Crystal	Space group	Theory	Density [g/cm³]	E_compound − E_competing phases [meV/atom]	Atomisation energy per atom [eV atom⁻¹]
Mg2AlCr3S8	R-3m	r²SCAN	3.08	1	4.22